Calculated properties

* BaSrZrNbO6 (space group F-43m), neutral Sr-on-Ba antisite defect, relative to the pure elements, supercell of 40 atoms: LAK (remark: doubtful: it includes the strain energy of another functional's geometry) defect formation energy -0.02 eV
* Mo6IrPt (space group Pm-3), neutral Mo vacancy, relative to the pure elements, supercell of 32 atoms: DFT (PBEsol) defect formation energy 2.41 eV
* Ga2Al3Sb4As (space group Cm), neutral Sb-on-Al antisite defect (site 2 of 3), relative to the pure elements, supercell of 30 atoms: DFT (PBE) defect formation energy 1.63 eV
* In3AlO6 (space group R3), neutral Al interstitial, relative to the pure elements, supercell of 40 atoms: RPBE+D3 (remark: doubtful: it includes the strain energy of another functional's geometry) defect formation energy 1.33 eV
* Ta2WMoAl12 (space group Pmmm), neutral Al vacancy (site 6 of 6), relative to the pure elements, supercell of 32 atoms: DFT (PBEsol) defect formation energy 1.28 eV
* Na2ZnS2 (space group Ibam), neutral S vacancy, relative to the pure elements, supercell of 30 atoms: r2SCAN meta-GGA (remark: doubtful: it includes the strain energy of another functional's geometry) defect formation energy 3.47 eV
* Ge3Si (space group P-6m2), neutral interstitial H atom, supercell of 32 atoms, under silicon-rich conditions: MACE-MPA-0 (machine-learned potential) defect formation energy 0.98 eV
* Ga4Se3S (space group P3m1), neutral Ga-on-S antisite, under -2.4% of biaxial strain in the (0001) plane, 32-atom cell, from the pure elements: DFT-LDA (remark: doubtful: it includes the strain energy of another functional's geometry) defect formation energy 3.25 eV
* SnSi4Ge5 (space group Cm), neutral Sn-on-Ge antisite defect (site 4 of 5), relative to the pure elements, supercell of 30 atoms: DFT (PBEsol) (remark: doubtful: it includes the strain energy of another functional's geometry) defect formation energy 0.54 eV
* WMoSe3Te (space group P3m1), neutral Se vacancy (site 6 of 6), relative to the pure elements, supercell of 36 atoms: rev-vdW-DF2 defect formation energy 3.32 eV
* Fe2Co3Ga (space group P4/mmm), neutral Ga-on-Fe antisite defect, relative to the pure elements, supercell of 24 atoms: SevenNet-l3i5 (machine-learned potential) defect formation energy -0.71 eV
* HfNbCN (space group P4/mmm), neutral N vacancy, under +1.5% of biaxial strain in the (001) plane (on the ordered crystal's own axes), 32-atom cell, from the pure elements: SevenNet-l3i5 (machine-learned potential) defect formation energy 3.37 eV
* Pt3Ni3Sb2 (space group P-4m2), neutral Sb vacancy (next to 8 Ni and 4 Pt), relative to the pure elements, supercell of 32 atoms: DFT (PBEsol) defect formation energy 1.38 eV
* GeSb2STe3, neutral Sb vacancy (site 1 of 2) in a sheet, relative to the pure elements, supercell of 28 atoms: revTPSS (remark: doubtful: it includes the strain energy of another functional's geometry) defect formation energy 0.86 eV
* Ni2Cu (space group P-3m1), neutral Cu vacancy, 27-atom cell, Ni-rich: PET-OMat-S (machine-learned potential) defect formation energy 1.36 eV
* rhombohedral antimony(III) telluride, neutral Te interstitial, supercell of 35 atoms, under antimony-rich conditions: PBE+D3(BJ) defect formation energy 2.57 eV
* In2GaSb3 (space group P3m1), neutral Ga-on-In antisite defect (site 1 of 2), relative to the pure elements, supercell of 24 atoms: DFT (PBEsol) (remark: doubtful: it includes the strain energy of another functional's geometry) defect formation energy 0.05 eV
* Mg3ZnO4 (space group R-3m), neutral Mg-on-Zn antisite defect, relative to the pure elements, supercell of 32 atoms: DFT (PBEsol) defect formation energy -2.92 eV
* cubic Hf3N4 (space group I-43d), neutral N vacancy, 28-atom cell, N-rich: SevenNet-0+D3(BJ) (machine-learned potential) defect formation energy 2.68 eV
* Ga3Al2P5 (space group Cm), neutral P vacancy (site 2 of 5), relative to the pure elements, supercell of 30 atoms: r2SCAN meta-GGA (remark: doubtful: it includes the strain energy of another functional's geometry) defect formation energy 4.57 eV
* TaMo2CrN4 (space group P-6m2), neutral Cr vacancy, relative to the pure elements, supercell of 32 atoms: TPSS (remark: doubtful: it includes the strain energy of another functional's geometry) defect formation energy 1.83 eV
* In2GaAlO6 (space group P-6m2), neutral O vacancy (next to 3 Al), relative to the pure elements, supercell of 30 atoms: DFT (PBEsol) defect formation energy 6.15 eV
* B20 NiSi (space group P213), neutral Ni vacancy, 32-atom cell, Si-rich: DFT (PBEsol) defect formation energy 0.19 eV
* zinc-blende cadmium selenide, neutral Se vacancy, supercell of 32 atoms, under selenium-rich conditions: PET-OMAD-S+D3(BJ) (machine-learned potential) defect formation energy 2.67 eV
* Ga4TeSeS2, neutral Te-on-Se antisite defect in a sheet, relative to the pure elements, supercell of 32 atoms: r2SCAN meta-GGA defect formation energy 0.79 eV
* silica (space group P6322), neutral interstitial Li atom, supercell of 36 atoms, under silicon-rich conditions: r2SCAN meta-GGA defect formation energy 1.85 eV
* HfZr3O8 (space group Amm2), neutral O vacancy (site 6 of 6), relative to the pure elements, supercell of 24 atoms: MACE-MPA-0 (machine-learned potential) defect formation energy 6.02 eV
* InGa3AlAs5 (space group Cm), neutral Ga vacancy (site 3 of 3), relative to the pure elements, supercell of 30 atoms: r2SCAN meta-GGA (remark: doubtful: it includes the strain energy of another functional's geometry) defect formation energy 3.94 eV
* Al2Cd (space group I4/mmm), neutral Cd vacancy, supercell of 27 atoms, under cadmium-rich conditions: r2SCAN meta-GGA (remark: doubtful: it includes the strain energy of another functional's geometry) defect formation energy 0.51 eV
* Ga2Al3P5 (space group Imm2), neutral P-on-Ga antisite defect, relative to the pure elements, supercell of 30 atoms: DFT (PBE) (remark: doubtful: it includes the strain energy of another functional's geometry) defect formation energy 2.60 eV
* Ga8Se7S (space group P3m1), neutral Ga vacancy (site 5 of 8), relative to the pure elements, supercell of 48 atoms: PBE+D3(BJ) defect formation energy 2.58 eV
* beta-ruthenium tetraphosphide (space group P-1), neutral P vacancy (site 2 of 6), supercell of 30 atoms, under phosphorus-rich conditions: PET-OMat-S (machine-learned potential) defect formation energy 2.78 eV